Within HSE, Li2PdP2O7 (Imma) is found to have a calculated band gap of 2.96 eV.
Within r²SCAN, La3Ir2Pt2Ge4 (lanthanum iridium platinum germanide) (Immm, orthorhombic) is found to have a permittivity at 633 nm (ε1) of 4.3 and a permittivity at 633 nm (ε2) of 13.
Cs2LiMnS4 (cesium lithium manganese sulfide) (Fddd, orthorhombic) was studied in r²SCAN+rVV10 shifted to the HSE06 gap, where its refractive index at 589 nm (along a) equals 3.00, its refractive index at 589 nm (along b) equals 2.69 and its refractive index at 589 nm (along c) equals 2.35.
RbK2GaAs2 (rubidium potassium gallium arsenide) (Ibam, orthorhombic) was studied in r²SCAN, where its r2SCAN gap without the coupling equals 0.79 eV.
CdSnBr4 (cadmium tin bromide) (C2/m, monoclinic) was studied in HSE, where its calculated least direct gap equals 3.42 eV, its calculated band gap with spin-orbit coupling equals 2.93 eV and its calculated least direct gap with spin-orbit coupling equals 3.35 eV.
intermetallic DyZn3 (Pnma, orthorhombic) was studied in r²SCAN, where its electrons per atom (filled shells, Dy 5d) equals 2.9, its band centre from the Fermi level (filled shells, Dy 5d) equals -2.03 eV, its electrons per atom (filled shells, Zn 3d) equals 9.9 and its band centre from the Fermi level (filled shells, Zn 3d) equals -7.32 eV.
Within r²SCAN, intermetallic La2CuAu (Pmc21, orthorhombic) is found to have a reflectance (450 nm) of 46 %, a reflectance (550 nm) of 57 %, a reflectance (633 nm) of 63 % and a reflectance (650 nm) of 64 %.
intermetallic La2Ni2In (P4/mbm, tetragonal) was studied in r²SCAN, where its shear modulus equals 27.1 GPa, its Young's modulus equals 71.7 GPa, its Poisson ratio equals 0.32, its density equals 7.51 g/cm³, its hydrostatic bulk modulus equals 66.8 GPa and its universal anisotropy index equals 0.61.
Within r²SCAN+SOC, Ba3GdInS6 (barium gadolinium indium sulfide) (R-3c, rhombohedral) is found to have a spin magnetisation of 0.28 T.
Within r²SCAN, intermetallic Ta2PtAl (Immm, orthorhombic) is found to have an electrons per atom (filled shells, Ta 5d) of 4.1, a band centre from the Fermi level (filled shells, Ta 5d) of -2.40 eV, an electrons per atom (filled shells, Pt 5d) of 8.8, a band centre from the Fermi level (filled shells, Pt 5d) of -4.21 eV, an electrons per atom (filled shells, Al 3p) of 2.3 and a band centre from the Fermi level (filled shells, Al 3p) of -3.66 eV.
C16H12Cl2O2 (P-1) was studied in r²SCAN+rVV10, where its mean Bader basin volume (C) equals 9.1 Å³, its mean Bader basin volume (H) equals 6.1 Å³, its mean Bader basin volume (O) equals 16.7 Å³ and its mean Bader basin volume (Cl) equals 28.5 Å³.
Within HSE, CrOF (P21/m, monoclinic) is found to have a calculated least direct gap of 3.52 eV.